wurtzite AlN (space group P63mc), Y on Al's site next to Y on Al's site, charge -1, spin 1/2, about Cs symmetry, nucleus: Al with 4 N at 1.79 to 1.92 Å, 3.28 Å from the atom with the most spin by DFT-HSE06 (remark: the isotropic part lacks core polarization) -> isotropic ²⁷Al hyperfine coupling a 10.7 MHz, axial ²⁷Al hyperfine coupling b (A∥ = a + 2b) 0.47 MHz